DFT results

PBEsol predicts that hafnium molybdenum nitride (HfMoN) (No. 31) has a cell volume per atom of 13.2 Å3/atom.
mBJ gives rutile-type NiF2 (remark: doubtful) a reciprocal of the direction-averaged inverse hole effective mass of 8.001 m0.